DFT results

orthorhombic SrPd2Sb (space group Pnma)
functional: r2SCAN meta-GGA
cell volume per atom: 22.6 Å^3/atom

CsCl-type ScPd
functional: DFT (PBEsol)
magnetization M: 0.00 μB per atom